Computed values

Calculations on WAl [#65] (cell parameters taken from TiW) with LDA yield a near-Fermi-level density of states (DOS, window half-width ≈ 0.2 eV) of 0.499 states/eV per atom and a mean carrier speed at the Fermi energy of 6.503 10⁵ m/s.
Calculations on AlNi [#12] with SCAN yield a near-Fermi-level density of states (DOS, window half-width ≈ 0.2 eV) of 0.493 states/eV per atom.
Calculations on PbZrCa2O6 [#123] with HSE06@PBE yield a calculated band-gap energy of 3.74 eV.
With MACE-MPA-0 (machine-learned potential), we obtain for Pb3Ge3Si4 [#44] (remark: doubtful: it relaxed to a cell whose proportions differ from the given one's by over 8%) an E_f of 0.23 eV/atom.